DFT results

[DFT (r2SCAN)] CaMgGa (space group P-62m): Mg–Ga nearest-neighbor distance = 2.84 Å, Ca–Ga nearest-neighbor distance = 3.15 Å
[DFT (r2SCAN)] TaMnFe (space group Imma): shortest Fe–Fe distance = 2.40 Å, Mn–Fe nearest-neighbor distance = 2.43 Å, Ta–Mn nearest-neighbor distance = 2.83 Å